Simulation summary

formula & symmetry & case & theory & remark & result \\
\hline
CuAu-ordered GaAlAs2 & P-4m2 & interstitial Ag, an ordered alloy, in the growth that favours it most, with chemical potentials relative to the elements of 0 eV for Ag & r²SCAN with HSE06 band edges & a lower state may be missing; the guest may have taken a host atom's site; not checked against measurements & formation energy with Fermi level at valence band top (charge -1) 4.17 eV \\
the reaction Ta(NH3)I3* → Ta(NH2)(HI)I2* on N-terminated ε-TaN(10-11) & - & - & rev-vdW-DF2 & this method missed its lab check; only an estimate, as no saddle converged & activation barrier from the adsorbed reactant 2.27 eV \\
hydrolytic cleavage of the silicon–nitrogen bond of the SiCN model compound Si(OH)3-N(CH3)2 facilitated by aqueous H3PO4 & - & 3 further explicit waters, etchant at 1 mol/L, associative path & PBE0-D3(BJ)/SMD//B3LYP-D4 & this method missed its lab check; the change with temperature is unreliable; ωB97M-V's Si-N barriers are far below those from measured etch rates & log10 of the Eyring rate per bond in s⁻¹ (80 °C, 1 mol/L of etchant) 8.6; log10 of the Eyring rate per bond in s⁻¹ (160 °C, 1 mol/L of etchant) 9.3 \\
gaseous Mo(CF3)Cl5⁺ & - & doublet, rearranged, cation of: pentachloro(trifluoromethyl)molybdenum & ωB97X-D3(BJ) & - & Mo-C distance 3.795 Å; shortest Mo-Cl distance 2.168 Å \\
two-Al-backed O dangling-bond trap near the amorphous Al2O3/single-layer MoS2 interface & - & 1.7 Å into the amorphous Al2O3 from interface 1 & HSE06+D3(BJ) & one site in one model; the glass itself may hold the carrier; this method missed its lab check & transition level above valence band of monolayer MoS2 (0/-1) 0.14 eV; transition level below conduction band of monolayer MoS2 (0/-1) 1.98 eV; transition level above valence band of amorphous Al2O3 (0/-1) 0.76 eV; transition level below conduction band of amorphous Al2O3 (0/-1) 4.68 eV \\
clean TiN(100) surface & - & reaction MoCl5 → MoCl4* + Cl*, 1.16 nm² cell, gas at 10 Pa & transition-state theory on optB88-vdW//r²SCAN+rVV10 & r2SCAN+rVV10 missed its lab check on sticking probabilities; the product can fall back, so it assumes a further step that takes 1 s & log10 of the net rate per site in s⁻¹, ignoring competing reactions (150 °C) 2.8; log10 of the net rate per site in s⁻¹, ignoring competing reactions (250 °C) 2.9; log10 of the net rate per site in s⁻¹, ignoring competing reactions (350 °C) 2.5; log10 of the net rate per site in s⁻¹, ignoring competing reactions (450 °C) 2.2 \\
ZnInGaO4 & R3m & Sb on In's site, ordered model, charge +2, no free-carrier scattering, 1e20 defects/cm³, averaged over directions & r²SCAN + T-matrix and Boltzmann transport & this method missed its lab check on dopants that give free carriers; the defect's scattering is probably a little low; the real, disordered material conducts heat much less well & lattice thermal conductivity at 300 K (with only the defect's force-constant change) 22.5 W/(m K) \\
elementary step SiCl4* + * → SiCl3* + Cl* on Rh(111) & - & - & harmonic transition-state theory on optB88-vdW//rev-vdW-DF2 & the same calculation in rev-vdW-DF2 missed its lab check on barriers; the saddle is mainly another motion than the bond's breaking & log10 of the forward rate constant in s⁻¹ (200 °C) 8.3; log10 of the forward rate constant in s⁻¹ (300 °C) 9.0; log10 of the forward rate constant in s⁻¹ (400 °C) 9.4; log10 of the backward rate constant in s⁻¹ (300 °C, per site at unit coverages) -5.3; log10 of the reaction probability per collision from the gas (300 °C) -1.3 \\